First-principles data

With r2SCAN+rVV10, we obtain for the reaction Hf-O + H2 → Hf-H + H-O of one molecule with one Hf-O bond in glassy HfO2 (bare site, one Hf–O bond (1.92 Å, Hf–O–Hf angle 113°) chosen for a low-lying TS, with 7 O around the Hf to be attacked and 2 Hf around the leaving O) (remark: a learned potential made the glass) an atoms-in-molecules (AIM) charge on the Hf undergoing attack of 2.59 e and a Bader charge on the leaving O atom of -1.23 e.
Calculations on the reaction Hf-N + NH3 → Hf-NH2 + H-N of one molecule with one Hf-N bond in amorphous Hf2Si2O5N2 (at one 2 Å bond picked as typical, with the attacked Hf bonded to 5 O and 1 N, and the leaving N to 2 Si and 1 Hf at angles of 100° and 139° to the bond, before the molecule comes) with r2SCAN+rVV10 (remark: a learned potential made the glass) yield an atoms-in-molecules (AIM) charge on the Hf undergoing attack of 2.53 e and a Bader charge on the leaving N atom of -2.10 e.
Calculations on the reaction Hf-O + H2O → Hf-OH + H-O of one molecule with one Hf-O bond in glassy HfSiO4 (saddle-point configuration, one Hf–O bond (2.1 Å) picked for low saddle-point energy, attacked Hf bound to 5 O, leaving O shared by 3 Hf, angles of 97° and 108° with this bond) with r2SCAN+rVV10 (remark: a learned potential made the glass; the attacked bond doesn't fully break) yield an atoms-in-molecules (AIM) charge on the Hf undergoing attack of 2.64 e, a Bader charge on the leaving O atom of -1.30 e, a Bader charge on the O atom of the molecule of -1.31 e and an AIM charge on the hydrogen atom being transferred of 0.66 e.
With r2SCAN+rVV10, we obtain for the reaction Hf-O + H2O → Hf-OH + H-O of one molecule with one Hf-O bond in glassy HfAl2O5 (at one 2.08 Å bond picked as typical, with the attacked Hf bonded to 7 O, and the leaving O to 1 Al and 3 Hf at angles of 100°, 100° and 115° to the bond, in the product) (remark: a learned potential made the glass; other bonds change too; the molecule falls apart with no barrier; the attacked bond doesn't fully break) an atoms-in-molecules (AIM) charge on the Hf undergoing attack of 2.60 e, a Bader charge on the leaving O atom of -1.44 e, a Bader charge on the O atom of the molecule of -1.32 e and an AIM charge on the hydrogen atom being transferred of 0.65 e.